Computed values

MgRhGe [No. 62] / r2SCAN meta-GGA / average Bader volume of Mg 6.0 Å3 / average Bader volume of Rh 22.8 Å3 / average Bader volume of Ge 20.0 Å3
V5CrAl2 [I4/mmm] / r2SCAN meta-GGA / d ln μ/d ln V of the magnetic moment μ 3.82 / bulk modulus (K) 155 GPa
Li$_2$PtS$_2$ [No. 71] / r2SCAN meta-GGA / avg. Bader charge (Li) 0.90 e / avg. Bader charge (Pt) 0.03 e / avg. Bader charge (S) -0.91 e
MgPd2Sb2 [Pmmn] / r2SCAN meta-GGA / plasma frequency ω$_p$ 4.26 eV / Fermi velocity v$_F$ (rms) 5.23 ×10⁵ m/s / interconnect figure of merit ρλ 16.3 ×10⁻¹⁶ Ω m² / lowest plasma frequency ω$_p$ 3.66 eV / maximum plasma frequency 4.57 eV / ρλ product along the best axis 14.4 ×10⁻¹⁶ Ω m²
Ag$_3$NbI$_2$F$_6$ [No. 12] / r²SCAN shifted to the HSE06 gap / long-wavelength limit of the optical refractive index n$_∞$ 1.90 / electronic dielectric constant 3.61 / refractive index at 589 nm 1.96 / birefringence Δn at long wavelengths 0.115 / optical birefringence at 589 nm 0.127 / Abbe number V$_d$ 22
YPtCuSi$_2$ [No. 129] / r2SCAN meta-GGA / Y 4d orbital occupancy per atom 2.2 / occupied Y 4d band centre relative to E$_F$ -2.87 eV / Pt 5d orbital occupancy per atom 8.9 / occupied Pt 5d band centre relative to E$_F$ -4.89 eV / Cu 3d orbital occupancy per atom 9.7 / occupied Cu 3d band centre relative to E$_F$ -3.72 eV
Lu(OH)$_2$Cl [No. 62] / r²SCAN+rVV10 / avg. Bader charge (Lu) 2.25 e / avg. Bader charge (O) -1.33 e / avg. Bader charge (H) 0.59 e / avg. Bader charge (Cl) -0.77 e
Ti$_5$Nb$_5$Ge$_6$ [No. 38] / r2SCAN meta-GGA / formation energy from the elements -0.63 eV per atom